Simulation summary

SnGeBi$_2$Sb$_2$Te$_8$ (C2/m) was studied in r²SCAN (remark: doubtful: the cell and its end members may not have kept one structure), where its E$_{mix}$ (ref. GeBiSbTe$_4$ and SnBiSbTe$_4$, both C2/m) equals 4.194 meV/atom.

A neutral vacant W site (site 3 of 3) in TiW$_2$ (Cmmm) (W-rich environment, 36 atoms per supercell) was studied in r²SCAN (remark: doubtful: it includes the strain energy of another functional's geometry), where its E$_f$ equals 3.50 eV.

WMoIn$_2$As$_2$ (C2/m) was studied in r²SCAN (remark: doubtful: it includes the strain energy of another functional's geometry), where its ΔE$_f$ equals 0.24 eV per atom.

Within GGA-PBEsol, Li3N-type Na$_3$N (11$\bar{2}$0) (8.9 Å thin film) is found to have a density of electronic states g(E) within roughly 0.2 eV on either side of the Fermi level of 0.335 states/eV per atom.

MoCo$_2$B$_4$ (001) (Immm) (6.2 Å thin film) was studied in r²SCAN, where its electron work function equals 5.08 eV.

Within GGA-PBE, C substituting for N (site 4 of 4) in Pb3Hf3N8 (Imm2) (1 in 16) (remark: doubtful) is found to have a substitutional energy of 3.27 eV.

Experiment gives PbS (Fm-3m) an ionisation energy of 5 eV (photoemission threshold). Within r²SCAN, the (001) surface of galena (PbS) (Fm-3m) (14.8 Å film) is found to have an ionization energy of 4.43 eV.

FeCu$_4$Al$_5$ (101) (P4/mmm) (8.6 Å thin film) was studied in r²SCAN (remark: doubtful), where its electron work function equals 4.50 eV.

TiNiSi$_4$ (11$\bar{2}$0) (R$\bar{3}$m) (9.1 Å thin film) was studied in GGA-PBE (remark: doubtful: it includes the strain energy of another functional's geometry), where its surface formation energy equals 1.40 J/m².

NbW (010) (Cmmm) (6.8 Å thin film) was studied in GGA-PBE, where its density of electronic states g(E) within roughly 0.2 eV on either side of the Fermi level equals 1.091 states/eV per atom.

Ga substituting for In in wurtzite InN (P63mc) (1 in 18) was studied in revPBE+D3(BJ) (remark: doubtful: it includes the strain energy of another functional's geometry), where its substitutional energy equals -0.93 eV.

Within MACE-MPA-0 (machine-learned potential), Ca$_3$CO (Pm$\bar{3}$m) is found to have an average volume per atom of 19.3 Å^3/atom.